Calculated properties

At the PBE+U level, Mn3P4O6F6 in I-43m shows a magnetization M of 0.26 μB per atom.